Simulation summary

1. reaction H2O* + O* → 2 OH* on Mo(110) precovered with 10.7 O per nm², surface cell area 1.12 nm²: rev-vdW-DF2 (remark: this method missed its lab check on clean surfaces' barriers; the layer rearranges into a lower form than its reference; the layer has a lower arrangement that the search missed) E_act vs. separately adsorbed reactants 0.41 eV